When Co5Se6 [R-3, rhombohedral] (double counting: fixed, kelvin: 600) is calculated with PBEsol+DMFT at 600 K with a fixed double counting, the magnetic-ion contribution to the states at the poorer edge of the DMFT gap (0 if there is no gap or a wide band sets it) is 0.0 %.